Simulation summary

| formula | system | theory | remark | ⁶⁷Zn quadrupolar coupling constant C_Q [MHz] |
|---|---|---|---|---|
| amorphous In-Zn mixed oxide with a molar In-to-Zn ratio of 1:5 | Zn atom (bonded to 4 O at 1.95 to 2.03 Å) (the lower in coupling of 2 such), defect-free, quenched sample 4 | r2SCAN with semicore states | such values missed their lab check; a learned potential made the glass | -10.6 |